- In2Al4AsP3Sb2 in C2: GGA-PBEsol (remark: doubtful) harmonic mean of the directional hole effective masses 0.304 mₑ
- Ca2La4CoNi3 in Cm, biaxial ε∥ = -2%, (001) plane: r2SCAN meta-GGA lowest ω_opt(Γ) (< 0 if imaginary) 43.22 cm^-1